Calculated properties

## FeRh2Al3 in P4/mmm, neutral Fe monovacancy (V_Fe), 24-atom supercell, referenced to the pure elements
WC results
remark: doubtful: it includes the strain energy of another functional's geometry
E_form: 0.97 eV

## MgHg2Se3 in Cm
B3PW91 results
average volume per atom: 28.7 Å³/atom

## Rh2InP (1 0 0) surface in Pmmn, slab thickness = 3.5 Å
DFT (r2SCAN) results
specific surface energy: 1.19 J m-2

## UNi2P2 in I4/mmm
DFT (LDA) results
average volume per atom: 13.2 Å³/atom

## Y6FeSn2 in P-62m, (10-10) surface, 13.9 Å film
DFT-PBEsol results
net magnetization: 0.03 Bohr magnetons per atom

## Mn2Rh6B in Fm-3m, neutral interstitial H (H_i), 36-atom simulation cell
DFT-PBEsol results
electronic DOS in a window of about ±0.4 eV centered on the Fermi energy: 0.985 states/eV per atom
near-E_F spin polarization: 45.64 %
net spin magnetic moment per cell: 27.55 Bohr magnetons

## 1T-HfTe2 in P-3m1, Sb at the Hf position (Sb_Hf), on 1 of 9 sublattice sites
N12 results
remark: doubtful: it includes the strain energy of another functional's geometry
ΔE_sub: 2.59 eV

## 6R-TaSe2 in R3m, Sb substituting for Se (site 2 of 4), 1 in 16
r2SCAN+D3(BJ) results
electronic DOS in a window of about ±0.4 eV centered on the Fermi energy: 0.538 states/eV per atom

## In5Ga3 in Fmmm
r2SCAN-L results
remark: doubtful: the cell and its end members may not have kept one structure
mixing enthalpy (reference states: In and Ga, both in space group I4/mmm): 29.57 meV/atom

## Sc6Ga2N in Fm-3m
hybrid DFT (HSE06) results
remark: doubtful: it includes the strain energy of another functional's geometry
ΔH_f: -0.82 eV per atom

## Rb2PtH4 in P42/mnm, neutral Rb vacancy, 56-atom cell
DFT (r2SCAN) results
net spin magnetic moment per cell: 1 Bohr magnetons
maximum site-projected spin moment: 0.083 Bohr magnetons

## Ta2TiSiC4 (11-20) surface in P3m1, slab thickness = 4.9 Å
HISS results
remark: doubtful: it includes the strain energy of another functional's geometry
specific surface energy: 2.09 J m-2